- ScIrPdGa (I4̄m2): r²SCAN interband ε2 (0.5 eV) 25, interband ε2 (0.75 eV) 22, interband ε2 (1 eV) 29, interband ε2 (1.25 eV) 27, interband ε2 (1.5 eV) 21, interband ε2 (2 eV) 15
- Au₂SnBi (R3̄m): r²SCAN interband ε2 (3 eV) 5.9, interband ε2 (5 eV) 3.2
- Ba₄MgSb₃O₁₂ (Im3̄m): r²SCAN interband ε2 (0.5 eV) 0.00, interband ε2 (0.75 eV) 0.20, interband ε2 (1 eV) 0.65, interband ε2 (1.25 eV) 0.30, interband ε2 (1.5 eV) 0.12, interband ε2 (2 eV) 0.06
- Y2Cu2Ga (C2/c): r²SCAN interband ε2 (0.5 eV) 76, interband ε2 (0.75 eV) 59, interband ε2 (1 eV) 52, interband ε2 (1.25 eV) 36, interband ε2 (1.5 eV) 25, interband ε2 (2 eV) 15
- Sr₂Pt₆BP (R3̄m): r²SCAN interband ε2 (3 eV) 8.9, interband ε2 (5 eV) 5.2
- HfRh₆As₄ (P6̄m2): r²SCAN interband ε2 (3 eV) 17, interband ε2 (5 eV) 10
- FeCo₂ (I4/mmm): r²SCAN interband ε2 (0.5 eV) 30, interband ε2 (0.75 eV) 23, interband ε2 (1 eV) 25, interband ε2 (1.25 eV) 21, interband ε2 (1.5 eV) 22, interband ε2 (2 eV) 24
- Ni6In2C (P4/mmm): r²SCAN interband ε2 (3 eV) 8.8, interband ε2 (5 eV) 10
- Ra₂LuIrO₆ (Fm3̄m): r²SCAN interband ε2 (3 eV) 1.3, interband ε2 (5 eV) 1.3
- Ag₄ZnGa₇ (P3̄m1): r²SCAN interband ε2 (3 eV) 11, interband ε2 (5 eV) 2.9
- Ta6O (C2/m): r²SCAN interband ε2 (3 eV) 17, interband ε2 (5 eV) 13
- La₂MgCu₃Zn₄ (P4̄m2): r²SCAN interband ε2 (0.5 eV) 112, interband ε2 (0.75 eV) 54, interband ε2 (1 eV) 31, interband ε2 (1.25 eV) 20, interband ε2 (1.5 eV) 14, interband ε2 (2 eV) 12
- LaRhGe (P21/c): r²SCAN interband ε2 (3 eV) 16, interband ε2 (5 eV) 9.0
- Ca₂IrGa₂ (C2/m): r²SCAN interband ε2 (3 eV) 9.1, interband ε2 (5 eV) 5.1
- Fe₅Ir (Cmmm): r²SCAN interband ε2 (3 eV) 16, interband ε2 (5 eV) 6.9
- TiTa₂S₆ (C2/m): r²SCAN+rVV10 interband ε2 (0.5 eV) 3.2, interband ε2 (0.75 eV) 1.1, interband ε2 (1 eV) 3.0, interband ε2 (1.25 eV) 6.8, interband ε2 (1.5 eV) 7.5, interband ε2 (2 eV) 9.8
- SrMg2PtGa (I4mm): r²SCAN interband ε2 (3 eV) 7.2, interband ε2 (5 eV) 3.6
- Sc₄RhAgGa₂ (R3̄m): r²SCAN interband ε2 (0.5 eV) 72, interband ε2 (0.75 eV) 27, interband ε2 (1 eV) 16, interband ε2 (1.25 eV) 13, interband ε2 (1.5 eV) 12, interband ε2 (2 eV) 12
- Cu₄ScSe₄ (I4̄2m): r²SCAN interband ε2 (0.5 eV) 12, interband ε2 (0.75 eV) 3.7, interband ε2 (1 eV) 1.9, interband ε2 (1.25 eV) 1.1, interband ε2 (1.5 eV) 0.64, interband ε2 (2 eV) 0.58
- Mg₂IrZn₃ (R3̄m): r²SCAN interband ε2 (3 eV) 15, interband ε2 (5 eV) 8.3
- BaRhGa4 (Pmma): r²SCAN interband ε2 (0.5 eV) 38, interband ε2 (0.75 eV) 31, interband ε2 (1 eV) 28, interband ε2 (1.25 eV) 25, interband ε2 (1.5 eV) 19, interband ε2 (2 eV) 18
- TiNbMn₂ (P4/mmm): r²SCAN interband ε2 (0.5 eV) 35, interband ε2 (0.75 eV) 28, interband ε2 (1 eV) 16, interband ε2 (1.25 eV) 19, interband ε2 (1.5 eV) 21, interband ε2 (2 eV) 29
- HfTi2NbC4 (P2/m): r²SCAN interband ε2 (3 eV) 17, interband ε2 (5 eV) 11
- Au₃In₂Sb₂ (C2/m): r²SCAN interband ε2 (3 eV) 12, interband ε2 (5 eV) 4.4
- BaLaPt₂ (R3̄m): r²SCAN interband ε2 (0.5 eV) 1.7, interband ε2 (0.75 eV) 2.0, interband ε2 (1 eV) 1.6, interband ε2 (1.25 eV) 2.4, interband ε2 (1.5 eV) 8.4, interband ε2 (2 eV) 10
- Ba3Ru4Ga4 (I-43m): r²SCAN interband ε2 (0.5 eV) 71, interband ε2 (0.75 eV) 65, interband ε2 (1 eV) 55, interband ε2 (1.25 eV) 36, interband ε2 (1.5 eV) 24, interband ε2 (2 eV) 12
- Sr₂Cu₃GaGe₄ (P4̄m2): r²SCAN interband ε2 (3 eV) 13, interband ε2 (5 eV) 8.0
- CuAuZn (I4mm): r²SCAN interband ε2 (0.5 eV) 14, interband ε2 (0.75 eV) 14, interband ε2 (1 eV) 17, interband ε2 (1.25 eV) 14, interband ε2 (1.5 eV) 7.5, interband ε2 (2 eV) 4.4
- Cs₂CaInSb₂ (Ibam): r²SCAN+rVV10 interband ε2 (3 eV) 7.4, interband ε2 (5 eV) 4.0
- Ba₂Sr₃Ge₃Si₄ (P6̄2m): r²SCAN interband ε2 (3 eV) 17, interband ε2 (5 eV) 7.3
- Ni₃RhB₂ (C2/m): r²SCAN interband ε2 (0.5 eV) 68, interband ε2 (0.75 eV) 46, interband ε2 (1 eV) 35, interband ε2 (1.25 eV) 24, interband ε2 (1.5 eV) 21, interband ε2 (2 eV) 18
- ScMg2 (P6/mmm): r²SCAN interband ε2 (0.5 eV) 50, interband ε2 (0.75 eV) 60, interband ε2 (1 eV) 39, interband ε2 (1.25 eV) 19, interband ε2 (1.5 eV) 18, interband ε2 (2 eV) 11